When Ag$_2$Al$_2$GaNiTi$_3$ in Amm2 is calculated with PBEsol, the energy of formation is -0.31 eV per atom.

We ran BEEF-vdW on TiTa3Zr2N6 in R32 and found that its energy of formation is -1.30 eV per atom.